ReCo2Si (Fm-3m) | DFT-r2SCAN (remark: doubtful) | lowest optical phonon at the zone centre (negative if imaginary): 210.2 cm⁻¹